Computed values

SnTe2S6 (space group P-3), NM calculation
functional: DFT-PBE
mass per unit volume: 3.47 g/cc
cohesive energy (E_coh): 3.01 eV atom⁻¹

La2MgSb4 (space group Pccm)
functional: DFT-r2SCAN
mass per unit volume: 6.04 g/cc
formation energy ΔE_cp relative to the most competing phases: 46 meV per atom
cohesive energy (E_coh): 3.79 eV atom⁻¹
total density of states (TDOS) at E_F: 0.27 per eV per atom

K2LiFeCl6 (space group Fm-3m)
functional: r2SCAN+U
mass per unit volume: 2.46 g/cc

BaNiS2 (barium nickel sulfide) (space group Cmcm)
functional: DFT-r2SCAN
mass per unit volume: 4.60 g/cc
cohesive energy (E_coh): 4.55 eV atom⁻¹
total density of states (TDOS) at E_F: 0.156 per eV per atom
experiment: BaNiS2 (tetragonal, P4/nmm): density = 4.94 g/cm³ (single crystal, directly measured density)

NH4VHCl2 (space group P21/m)
functional: DFT-r2SCAN
mass per unit volume: 2.11 g/cc
formation energy ΔE_cp relative to the most competing phases: 44 meV per atom
cohesive energy (E_coh): 3.37 eV atom⁻¹

MgCo2NiC (magnesium cobalt nickel carbide) (space group P4/mmm)
functional: DFT-r2SCAN
mass per unit volume: 6.49 g/cc
formation energy ΔE_cp relative to the most competing phases: 37 meV per atom
cohesive energy (E_coh): 4.71 eV atom⁻¹
total density of states (TDOS) at E_F: 0.17 per eV per atom

BaThO3 (barium thorium oxide) (space group Pnma)
functional: DFT-PBE
mass per unit volume: 7.50 g/cc
formation energy ΔE_cp relative to the most competing phases: -21 meV per atom
cohesive energy (E_coh): 6.86 eV atom⁻¹
experiment: BaThO3 (phase not stated): density = 7.66 g/cm³ (given as specific gravity)

EuMgF4 (europium magnesium fluoride) (space group Cmcm)
functional: DFT-r2SCAN
mass per unit volume: 5.20 g/cc
formation energy ΔE_cp relative to the most competing phases: 54 meV per atom
cohesive energy (E_coh): 5.14 eV atom⁻¹
experiment: density = 5.21 g/cm³ (X-ray density, X-ray powder diffraction)

EuNi2 (space group Fd-3m)
functional: DFT-r2SCAN
mass per unit volume: 9.52 g/cc
formation energy ΔE_cp relative to the most competing phases: -3 meV per atom
cohesive energy (E_coh): 3.98 eV atom⁻¹
total density of states (TDOS) at E_F: 1.25 per eV per atom

FeF4 (iron fluoride) (space group Cmce)
functional: r2SCAN+U
mass per unit volume: 3.49 g/cc
formation energy ΔE_cp relative to the most competing phases: 42 meV per atom

TiW4C5 (space group P63/mmc), no spin
functional: DFT-PBE
mass per unit volume: 13.28 g/cc
cohesive energy (E_coh): 8.01 eV atom⁻¹
total density of states (TDOS) at E_F: 0.22 per eV per atom

RhVO4 (rhodium vanadium oxide) (space group Cmmm)
functional: DFT-PBE
mass per unit volume: 5.87 g/cc
cohesive energy (E_coh): 5.52 eV atom⁻¹
total density of states (TDOS) at E_F: 0.48 per eV per atom